An H atom (neighbours Zn at 1.60 Å (which has 3 O), In at 1.96 Å (4 O); nearest O at 2.30 and 2.53 Å) at an O vacancy holding one H (charge -1; as H on metal; the missing O was bonded to 2 In and 1 Zn; nearest metals In at 1.8 Å, In at 1.8 Å, Zn at 2.0 Å, Ga at 3.0 Å and Ga at 3.4 Å) in melt-quenched amorphous InGaZnO₄ (quench rate 3 K/ps) was studied in HSE06 on r2SCAN geometries (remark: such values missed their lab check, which had only other elements; a learned potential made the glass; metals trap two of the electrons, and in HSE06 such forms are almost never as stable as charge +1), where its quadrupole coupling C_Q of ²H equals 0.067 MHz and its field-gradient asymmetry η equals 0.32.
Within r2SCAN, an H atom (neighbours Ga at 1.54 Å (which has 3 O), Ga at 1.92 Å (4 O); nearest O at 2.38 and 2.50 Å) at interstitial H (charge -1; as H on metal; nearest metals Ga at 1.5 Å, Ga at 1.9 Å, Ga at 3.1 Å, Ga at 3.6 Å and In at 3.8 Å) in a-InGaZnO (In:Ga:Zn = 2:3:1) (remark: such values missed their lab check, which had only other elements; a learned potential made the glass; usually not the lowest form at this charge; includes a lasting rearrangement of the glass) is found to have a quadrupole coupling C_Q of ²H of 0.096 MHz and a field-gradient asymmetry η of 0.17.
Within LAK on r2SCAN geometries, an H atom (of a hydroxyl; nearest O at 0.980 and 1.80 Å; its O has Ga at 1.89 Å (which has 3 O), In at 2.16 Å (7 O)) at an O vacancy holding two H (charge +2; as one H on metal and a hydroxyl; the missing O was bonded to 1 In and 2 Ga; nearest metals Ga at 1.6 Å, In at 2.1 Å, Ga at 2.7 Å, Ga at 3.0 Å and In at 3.2 Å) in amorphous In-Ga-O with In:Ga = 1:1 (remark: such values missed their lab check, which had only other elements; a learned potential made the glass) is found to have a quadrupole coupling C_Q of ²H of 0.248 MHz and a field-gradient asymmetry η of 0.07.
Within HSE06 on r2SCAN geometries, an H atom (neighbours Zn at 1.59 Å (which has 3 O), Zn at 1.75 Å (4 O); nearest O at 2.41 and 2.54 Å) at interstitial H (charge -1; as H on metal; nearest metals Zn at 1.6 Å, Zn at 1.7 Å, Ga at 2.8 Å, Zn at 3.3 Å and Ga at 3.3 Å) in a-InGaZnO (In:Ga:Zn = 2:1:2) (remark: such values missed their lab check, which had only other elements; a learned potential made the glass; usually not the lowest form at this charge) is found to have a quadrupole coupling C_Q of ²H of 0.079 MHz and a field-gradient asymmetry η of 0.27.
An H atom (neighbours In at 1.98 Å (which has 5 O), In at 2.01 Å (5 O); nearest O at 2.44 and 2.48 Å) at interstitial H (charge -1; as H on metal; nearest metals In at 2.0 Å, In at 2.0 Å, In at 2.5 Å, In at 3.0 Å and Zn at 3.1 Å) in a-InGaZnO (In:Ga:Zn = 10:1:1) was studied in r2SCAN (remark: such values missed their lab check, which had only other elements; a learned potential made the glass; usually not the lowest form at this charge; the sign means little, as η is near 1), where its quadrupole coupling C_Q of ²H equals 0.029 MHz and its field-gradient asymmetry η equals 0.92.
Within r2SCAN, an H atom (neighbours Ga at 1.56 Å (which has 3 O), Ga at 1.91 Å (3 O); nearest O at 2.48 and 2.50 Å; H at 2.08 Å) at an O vacancy holding two H (charge 0; as two H on metals; the missing O was bonded to 2 In and 2 Ga; nearest metals Ga at 1.7 Å, Ga at 2.2 Å, In at 2.4 Å, In at 2.4 Å and Zn at 3.6 Å) in amorphous In-Ga-Zn oxide (In:Ga:Zn = 4:2:3) (remark: such values missed their lab check, which had only other elements; a learned potential made the glass) is found to have a quadrupole coupling C_Q of ²H of 0.084 MHz and a field-gradient asymmetry η of 0.19.